DFT (r2SCAN) predicts that Ru6 Ta1 Zr5 (space group Immm) has a Ta–Ru nearest-neighbor distance of 2.76 angstrom and a Zr–Ru nearest-neighbor distance of 2.77 angstrom.
DFT (r2SCAN) predicts that Dy3Tl5 (space group Cmcm) has an elastic modulus c11 of 95.7 GPa, an elastic modulus c12 of 55.7 GPa, an elastic modulus c13 of 43.6 GPa, an elastic modulus c22 of 93.5 GPa, an elastic modulus c23 of 37.4 GPa and an elastic modulus c33 of 99.0 GPa.